Computed values

r2SCAN+U gives BaNi2TiO6 in P1 a volume of 11.7 Å³ per atom.